Calculated properties

When monoclinic Y5PdSe4 (#12) is calculated with r²SCAN (remark: metallic, and in good metals electrons carry most of the heat), the ratio of bulk modulus to shear modulus is 1.83, the longitudinal speed of sound is 4.64 km s⁻¹, the shear wave velocity is 2.61 km s⁻¹, the Debye-averaged speed of sound is 2.90 km s⁻¹, the θD is 299 K and the κ_min is 0.66 W/m-K.
We ran r²SCAN on tetragonal Ti2VGa2 (#127) and found that its V quadrupolar coupling constant CQ (absolute value) is 2.05 MHz, its highest zero-field quadrupole resonance frequency of the V nuclei is 0.438 MHz, its EFG tensor eigenvalue Vzz for Ga is -3.20 ×10²¹ V/m², its quadrupole asymmetry parameter for gallium is 0.45, its Ga quadrupolar coupling constant CQ (absolute value) is 13.2 MHz and its highest zero-field quadrupole resonance frequency of the Ga nuclei is 6.83 MHz.
We ran r²SCAN on monoclinic Sr3Rh2Ga4 (#12) and found that its intensity reflection coefficient at 450 nm is 48 %, its intensity reflection coefficient at 550 nm is 54 %, its intensity reflection coefficient at 633 nm is 57 % and its intensity reflection coefficient at 650 nm is 56 %.
We ran r2SCAN+U on monoclinic TlCeCr2O8 (#12) and found that its magnetic moment on the cerium atom is 0.95 μB.